| Crystal | Symmetry | System | Theory | Remark | Result |
|---|---|---|---|---|---|
| Zn5Ta | P-62m, #189 | at the lattice parameters of TaAu5 | HSE | - | density of states within about 0.2 eV of the Fermi level 0.657 states/eV per atom |
| Y2Ru2GeSi | P4mm | at 4 GPa | PBEsol+SOC | - | density of states within about 0.2 eV of the Fermi level 0.708 states/eV per atom |
| Au2HfSr | P4/mmm, #123 | - | optB86b-vdW | - | density of states within about 0.2 eV of the Fermi level 0.778 states/eV per atom |
| FeLuY2O | P4/mmm, #123 | under 15 GPa pressure | TASK | - | density of states within about 0.2 eV of the Fermi level 0.842 states/eV per atom; spin polarisation near the Fermi level -21.86 %; largest spin moment on one atom 3.235 μB |
| K2TiRuC6 | Fm-3m | - | HSE | - | density of states within about 0.2 eV of the Fermi level 0.393 states/eV per atom |
| In2Zr4BN | P-3m1, #164 | - | vdW-DF3-opt2 | - | density of states within about 0.2 eV of the Fermi level 0.432 states/eV per atom |
| VRuPtAu | Pmmm | +3% biaxial strain in the (100) plane, other dimensions held | r²SCAN | doubtful | density of states within about 0.2 eV of the Fermi level 0.788 states/eV per atom; mean Fermi velocity 2.955 10⁵ m/s; spin polarisation near the Fermi level 80.18 %; largest spin moment on one atom 1.907 μB; energy relative to the unstrained cell 34.67 meV/atom; mean in-plane stress, positive in tension 11.35 GPa |
| ordered Ta1.5Nb0.5Rh2In | Amm2, #38 | biaxially strained by +1.6% in the (010) plane, cell otherwise fixed | OFR2 | - | density of states within about 0.2 eV of the Fermi level 0.751 states/eV per atom |
| Mo3NbC2N2 | P-3m1, #164 | - | mBEEF | - | density of states within about 0.2 eV of the Fermi level 0.260 states/eV per atom |
| SnNiGe | F-43m, #216 | - | r²SCAN | - | density of states within about 0.2 eV of the Fermi level 0.355 states/eV per atom; mean Fermi velocity 8.343 10⁵ m/s; Drude plasma energy (mean over directions) 6.184 eV; resistivity times mean free path, ρλ (mean over directions) 11.43 10⁻¹⁶ Ω m² |
| Mg4LaGe3 | P4/mmm, #123 | - | HSE | - | density of states within about 0.2 eV of the Fermi level 0.214 states/eV per atom |
| CaCu2C2 | Fddd | on the lattice of CaRu2C2 | GGA-PBEsol | - | density of states within about 0.2 eV of the Fermi level 0.571 states/eV per atom |